Calculated properties

- monoclinic LaPrAg2O5 (Cm): DFT-PBEsol (remark: doubtful: the cell and its end members may not have kept one structure) formation energy referenced to the C2/m phases of La2Ag2O5 and Pr2Ag2O5 -13.18 meV per atom